Q: What does HSE06 ΔSCF on r²SCAN geometries give for an O atom (neighbours Ga at 1.83 Å (which has 4 O), Ga at 1.92 Å (5 O), In at 2.14 Å (5 O); 2.6 Å from the defect) at an O vacancy holding one H (charge +1; as H on metal; the missing O was bonded to 1 In and 2 Ga; nearest metals Ga at 2.0 Å, In at 2.1 Å, Ga at 3.0 Å, Ga at 3.1 Å and Ga at 3.6 Å) in amorphous indium gallium oxide with an atomic In:Ga ratio of 1:5 (remark: not checked against measurements; a learned potential made the glass; without the cell's charged background, about 0.2 eV higher per unit of positive charge)?
A: The XPS chemical shift ΔE_b of the O 1s level relative to its mean in the defect-free film is 0.53 eV.

Q: What does r²SCAN on HSE06 geometries give for a complex of a zirconium dopant on a silicon site and an oxygen interstitial in α-quartz silicon(IV) oxide (space group P3221, trigonal) (charge +1, spin 1/2, about C1 symmetry, nucleus: O with 1 O at 1.31 Å and 1 Si at 1.71 Å, 1.31 Å from the atom with the most spin) (remark: in a test radical the isotropic part was over 25% off the all-electron value)?
A: The ¹⁷O isotropic hyperfine coupling constant is -49.6 MHz and the A_dip(¹⁷O) (A∥ = A_iso + 2A_dip) is -60.3 MHz.

Q: What does PBEsol with a finer k-mesh on r²SCAN+rVV10 geometries give for a ferroelectric Pca2_1 Hf0.5Zr0.5O2(001) film sandwiched between Mo(110) electrodes under short-circuit conditions (8 cation planes thick, ordered alloy, bcc Mo strained to fit the film, abrupt single-domain model, polarization counted from cubic fluorite, with Hf in place of all the outermost cations at its top interface, polarized toward the top interface) (remark: the same calculation in HSE06 missed its lab check)?
A: The Schottky barrier for electrons Φ_Bn (P away from the contact) is 1.34 eV, the n-type SBH (polarization into the interface) is 1.31 eV, the hole Schottky barrier height with polarization pointing away from the interface is 2.70 eV and the p-type SBH (polarization into the interface) is 2.73 eV.

Task: estimate the r²SCAN ΔSCF on HSE06 geometries result for an O atom (bonded to 2 Si at 1.61 to 1.64 Å with an angle of 132°; 4.2 Å from the defect's centre; 0.8 Å into the amorphous SiO2 from the Si0.75Ge0.25/SiO2 interface at the channel's upper face) at a Si vacancy with added 2 H (charge -1; spin moment 1 μB; 2.5 Å into the Si0.75Ge0.25 from the Si0.75Ge0.25/SiO2 interface at the channel's upper face) in a stack of HfO2/SiO2 on Si0.75Ge0.25(001) strained to Si (remark: atoms' shifts narrowly missed their lab check; one small model of the interface; the alloy is an ordered stand-in; the mean of any spin-split line).
Answer: defect-induced shift in the O 1s binding energy of the same atom -0.13 eV

Task: estimate the r²SCAN+rVV10 result for the reaction Ge-S + HCl → Ge-Cl + H-S of one molecule with one Ge-S bond in GeS2 in the amorphous state (product structure from scission of a representative 2.27 Å bond in a 82° Ge–S–Ge bridge, target Ge originally bound to 4 S, departing S to 2 Ge) (remark: a learned potential made the glass).
Answer: QTAIM charge of the attacked Ge center 1.48 e, Bader effective charge of the departing S atom -0.30 e, Bader charge on the Cl atom of the molecule -0.55 e and Bader charge q(H) of the transferred atom -0.01 e

Q: What does RPBE-D3//r²SCAN+rVV10 give for hexafluoroacetylacetone (enol) adsorbed on Si(111), with one Cl on each top Si atom (adsorbed as the whole molecule, 0.87 per square nanometre) (remark: not checked against measurements)?
A: The energy of adsorption, negative when adsorption is favorable is -0.29 eV.

Q: What does rev-vdW-DF2 give for the transition state for diffusion of H into the Mo/Si-terminated tetragonal MoSi2(110) surface (hydrogen coverage 1.9 nm⁻², connecting the most favorable sites on the surface and at most 2.15 Å beneath it)?
A: The height of the hydrogen atom over the uppermost atoms of the pristine surface is -0.19 Å, the shortest d(H–Si) is 1.66 Å, the shortest d(H–Mo) is 1.70 Å and the AIM atomic charge q_H is -0.62 e.

Task: estimate the DFT (r2SCAN) result for an O atom (bonded to 4 In; 2.75 Å from the defect) at interstitial H (charge +1; as a hydroxyl; nearest metals Ga at 2.5 Å, In at 2.6 Å, In at 2.8 Å, In at 3.1 Å and In at 3.3 Å) in amorphous In-Ga-Zn oxide (In:Ga:Zn = 3:2:1) (remark: such values missed their lab check; a learned potential made the glass).
Answer: oxygen-17 quadrupolar coupling C_Q -2.67 MHz and asymmetry parameter of the nuclear quadrupole interaction 0.45

Q: What does harmonic transition-state theory on rev-vdW-DF2 give for the reaction HI* → H* + I* on Ru(0001) precovered with 3.1 Me-amd per nm² (1.59 nm² cell, Me-amd: N,N'-dimethylacetamidinate) (remark: this method missed its lab check on clean surfaces' barriers; any barrier to entering the layer is left out; the saddle is mainly another motion than the bond's breaking)?
A: The log10 of the reactive uptake coefficient at 300 °C, excluding site blocking by the layer is -1.8.

Task: estimate the PBEsol ΔSCF on r²SCAN+rVV10 geometries result for a surface O atom (bonded to Ga, and to Mo of the adsorbate; 0.6 Å below the adsorbate-free surface's top heavy atom) beside the adsorbed product of the step O-MoF5* + H2O → O-MoF4(OH)* + HF (earlier: MoF6 binds at O-H and loses F as HF) on a-InGaZnO4 (6.9 OH/nm²) (adsorbed at an areal density of 0.86/nm²) (remark: its lab check passed, but had no case like this; one small patch, and a learned potential made the glass; the surface is metastable, as it has a lower form; the product may have lower forms; less sure, as electrons probably drifted into a level that the hole pulls down).
Answer: O 1s core ionization energy (relative to the vacuum level of the surface with no adsorbate, calibrated using one experimental peak) 536.40 eV and O 1s BE shift from the substrate signal 1.76 eV

Q: What does DD-PBE0 on HSE06 geometries give for a complex of a vanadium dopant on a silicon site and a hydrogen interstitial defect in 4H-carborundum (4H polytype, charge -1, spin 1/2, on the hexagonal site of Si, about Cs symmetry, nucleus: H with 1 V at 1.66 Å and 2 Si at 1.86 to 1.91 Å, part of the defect, 1.66 Å from the atom with the most spin) (remark: a mean over unlike nuclei or directions)?
A: The isotropic hyperfine constant a of the ¹H nucleus is -27.1 MHz, the ¹H anisotropic hyperfine constant b (A∥ = a + 2b) is 16.1 MHz and the spin-up minus spin-down electron count in the atom's Voronoi cell is 0.025 electrons.

Task: estimate the r²SCAN+rVV10 result for a C atom (bonded to 3 H and N; one of 2 alike) of intact adsorbed SiMe3(NMe2) on β-Ga2O3 (010) surface without adsorbates (adsorbed at an areal density of 0.73/nm²) (remark: the surface is metastable, as it has a lower form).
Answer: interatomic distance between bonded C and H atoms 1.09 Å, interatomic distance between bonded C and N atoms 1.49 Å and vertical offset Δz from the highest non-H atom of the pre-adsorption surface 2.4 Å

Q: What does ωB97M-V/SMD//B3LYP-D4 give for the aqueous cleavage of the Zn-S bond of Zn(OH)(H2O)2-SH (a cluster model of ZnS) by H3PO4 (3 further explicit waters, etchant at 1 mol/L, an alternative to the lowest path found, a path on which the metal first binds the new group) (remark: this method missed its lab check; the metal has fewer neighbors than in many solids, so may react far more easily than its film; the metal may hold too few waters; ωB97M-V's barriers on metals are below measured ones)?
A: The Gibbs free energy barrier at 25 °C (largest rise from the reactants or any preceding minimum) is 66.3 kJ mol⁻¹.

Task: estimate the HISS result for a complex of a carbon dopant on an oxygen site and a missing oxygen atom in monoclinic hafnium(IV) oxide (space group P21/c, monoclinic) (4-fold Hf-coordinated O site (mean distance 2.20 Å) and 3-fold Hf-coordinated O site (mean distance 2.08 Å), total magnetic moment 0 μB for q = +2 and 1 μB for q = +1, metastable configuration for q = +2) (remark: one charge is never the lowest (negative U); this method missed its lab check).
Answer: double donor level (+/2+) above E_v 2.37 eV and double donor level (+/2+) below E_c 4.21 eV

Task: estimate the r²SCAN with half a core hole result for an O atom (neighbours Ga at 1.84 Å (which has 4 O), Ga at 1.86 Å (4 O), Zn at 2.01 Å (4 O); 2.18 Å from the defect) at an O vacancy (charge +2; the missing O was bonded to 2 Ga and 1 Zn; nearest metals Ga at 2.0 Å, Ga at 2.3 Å, Ga at 2.6 Å, Zn at 2.7 Å and In at 3.4 Å) in amorphous In-Ga-Zn oxide (In:Ga:Zn = 1:4:1) (1 eV broadening, energy scale calibrated to ZnO's measured peak) (remark: not checked against measurements; a learned potential made the glass; includes a lasting rearrangement of the glass).
Answer: O K-edge XAS peak cross-section (1st of 2 peaks) 1.21 Mb and X-ray absorption cross-section σ at the 2nd of 2 O K-edge peaks 1.13 Mb

Q: What does PBEsol with a finer k-mesh on r²SCAN+rVV10 geometries give for the short-circuited Ir/o-Hf0.5Zr0.5O2/Ir heterostructure (polar Pca2_1 phase, all layers (111)-oriented) (6 cation planes thick, ordered alloy, fcc Ir strained to fit the film, abrupt single-domain model, polarization counted from cubic fluorite, with 1/2 N added for each outermost cation at its top interface, polarized toward the top interface) (remark: not checked against measurements; includes any change in the interface's reconstruction)?
A: The energy change on adding nitrogen to the stoichiometric interface from N2 at 0 K, no correction applied is 0.11 eV per N added.